{"formula": "Cr3Co", "sg": "Pm-3n", "xc": "PET-OMat-S (machine-learned potential)", "shear modulus (Hill average) [GPa]": 104.8, "Young's modulus (Hill average) [GPa]": 271.8, "elastic constant C11 [GPa]": 415.2, "elastic constant C12 [GPa]": 126.7, "elastic constant C44 [GPa]": 84.48, "Poisson's ratio (Hill average)": 0.297}
{"formula": "Hf3SnS7Se", "sg": "P3m1", "xc": "rev-vdW-DF2", "shear modulus (Hill average) [GPa]": 25.43, "Young's modulus (Hill average) [GPa]": 62.12, "elastic constant C11 [GPa]": 135.9, "elastic constant C12 [GPa]": 28.22, "elastic constant C13 [GPa]": 9.76}
{"formula": "platinum boride Pt₂B", "sg": "P4/mmm", "xc": "PET-OMat-S (machine-learned potential)", "shear modulus (Hill average) [GPa]": 62.56, "Young's modulus (Hill average) [GPa]": 173.1, "highest zone-centre vibration of the computed cell [cm⁻¹]": 266.1, "Poisson's ratio (Hill average)": 0.383}
{"formula": "yttrium cobalt platinum silicide Y₂CoPt₃Si₄", "sg": "P4̄m2", "xc": "SevenNet-l3i5 (machine-learned potential)", "shear modulus (Hill average) [GPa]": 38.01, "Young's modulus (Hill average) [GPa]": 105.2, "elastic constant C11 [GPa]": 188.8, "elastic constant C12 [GPa]": 113.0, "elastic constant C13 [GPa]": 140.5, "elastic constant C33 [GPa]": 207.9}
{"formula": "lithium silver scandium selenide LiAgSc₂Se₄", "sg": "I4̄", "xc": "DFT (r2SCAN)", "shear modulus (Hill average) [GPa]": 9.32, "Young's modulus (Hill average) [GPa]": 25.93, "elastic constant C11 [GPa]": 46.39, "elastic constant C12 [GPa]": 34.22, "elastic constant C13 [GPa]": 36.84}
{"formula": "Fe₃CoPt₄ intermetallic", "sg": "C2/m", "xc": "MACE-MPA-0 (machine-learned potential)", "shear modulus (Hill average) [GPa]": 92.53, "Young's modulus (Hill average) [GPa]": 242.5, "Poisson's ratio (Hill average)": 0.310, "longitudinal speed of sound in a polycrystal [km/s]": 4.742, "transverse speed of sound in a polycrystal [km/s]": 2.486, "elastic Debye temperature [K]": 343.8}
{"formula": "rubidium cobalt gallium fluoride RbCoGaF₆", "sg": "P3̄1c", "xc": "MACE-MPA-0 (machine-learned potential)", "shear modulus (Hill average) [GPa]": 14.15, "Young's modulus (Hill average) [GPa]": 36.95, "highest zone-centre vibration of the computed cell [cm⁻¹]": 480.5, "energy relative to the P312 order [meV/atom]": -3.041, "Poisson's ratio (Hill average)": 0.306, "longitudinal speed of sound in a polycrystal [km/s]": 3.803}
{"formula": "FePt₂Pd₆ intermetallic", "sg": "C2/m", "xc": "EAM (force field)", "shear modulus (Hill average) [GPa]": 62.15, "Young's modulus (Hill average) [GPa]": 170.2, "Poisson's ratio (Hill average)": 0.369, "longitudinal speed of sound in a polycrystal [km/s]": 4.638, "transverse speed of sound in a polycrystal [km/s]": 2.111, "elastic Debye temperature [K]": 291.6}
{"formula": "chalcopyrite CdGeAs2", "sg": "I-42d", "xc": "optB88-vdW", "shear modulus (Hill average) [GPa]": 24.90, "Young's modulus (Hill average) [GPa]": 64.24, "elastic constant C11 [GPa]": 75.91, "elastic constant C12 [GPa]": 39.60, "elastic constant C13 [GPa]": 40.36, "elastic constant C33 [GPa]": 67.17, "experiment": "shear modulus = 28 GPa, Young's modulus = 76.2 GPa, C11 = 98 GPa (single crystal), C12 = 60.5 GPa (single crystal), C13 = 59.7 GPa (chalcopyrite, single crystal, 290 K, ultrasonic wave velocity), C33 = 86.6 GPa (single crystal)"}
{"formula": "CuAg3Au3In5", "sg": "P3m1", "xc": "PET-OMat-S (machine-learned potential)", "shear modulus (Hill average) [GPa]": 14.82, "Young's modulus (Hill average) [GPa]": 41.16, "elastic constant C11 [GPa]": 72.56, "elastic constant C12 [GPa]": 51.77, "elastic constant C13 [GPa]": 51.26, "elastic constant C33 [GPa]": 109.3}
{"formula": "SrAu2GeTe4", "sg": "I222", "xc": "SevenNet-l3i5 (machine-learned potential)", "remark": "doubtful: it relaxed to a cell whose proportions differ from the given one's by over 8%", "shear modulus (Hill average) [GPa]": 5.04, "Young's modulus (Hill average) [GPa]": 14.01, "Poisson's ratio (Hill average)": 0.389, "longitudinal speed of sound in a polycrystal [km/s]": 2.022, "transverse speed of sound in a polycrystal [km/s]": 0.863, "elastic Debye temperature [K]": 90.87}
{"formula": "Ba₄AsBr₅", "sg": "Immm", "xc": "DFT (r2SCAN)", "shear modulus (Hill average) [GPa]": 11.61, "Young's modulus (Hill average) [GPa]": 29.64, "Poisson's ratio (Hill average)": 0.276, "longitudinal speed of sound in a polycrystal [km/s]": 2.994, "transverse speed of sound in a polycrystal [km/s]": 1.665}